Computed values

Within LDA, the (10-10) surface of Ta2Ni3Al [#194] (slab thickness = 12.6 Å) (remark: doubtful: it includes the strain energy of another functional's geometry) is found to have a surface energy γ of 3.31 J m⁻².
Within LDA, the (100) surface of K2CuVSe4 [#70] (slab thickness = 5.5 Å) (remark: doubtful: it includes the strain energy of another functional's geometry) is found to have a surface energy γ of 0.88 J m⁻².
Within r2SCAN, the (111) surface of Ti2Rh6B [#225] (slab thickness = 13.5 Å) is found to have a surface energy γ of 2.46 J m⁻².
The (100) surface of Mo3IrPt2 [#10] (slab thickness = 14.6 Å) was studied in HSE06 (remark: doubtful: it includes the strain energy of another functional's geometry), where its surface energy γ equals 2.70 J m⁻².
Within mBEEF, the (010) surface of Bi3SeS3 [#11] (slab thickness = 9.6 Å) (remark: doubtful: it includes the strain energy of another functional's geometry) is found to have a surface energy γ of 0.17 J m⁻².
Within PBEsol, the (11-20) surface of ZrV3C4 [R-3m] (7.5 Å film) is found to have a surface energy γ of 3.10 J m⁻².
Within r2SCAN, the (110) surface of MgPd2Cu [#225] (slab thickness = 6.4 Å) is found to have a surface energy γ of 1.43 J m⁻².
The (110) surface of Sr2HgGe [Fm-3m] (5.5 Å film) was studied in r2SCAN+SOC, where its surface energy γ equals 0.60 J m⁻².
Within MS-B86bl, the (10-10) surface of HfN [P63/mmc] (8.1 Å film) (remark: doubtful: it includes the strain energy of another functional's geometry) is found to have a surface energy γ of 2.07 J m⁻².
The (11-20) surface of PdNiIn3 [#164] (slab thickness = 6.7 Å) was studied in HSE06 (remark: doubtful: it includes the strain energy of another functional's geometry), where its surface energy γ equals 0.97 J m⁻².
Within PET-MAD-S 1.6 (machine-learned potential), the (100) surface of CaScAuTe3 [#11] (slab thickness = 7.8 Å) is found to have a surface energy γ of 0.51 J m⁻².
Within LDA, the (10-11) surface of kagome FeGe (slab thickness = 10.6 Å) (remark: doubtful: it includes the strain energy of another functional's geometry) is found to have a surface energy γ of 2.29 J m⁻².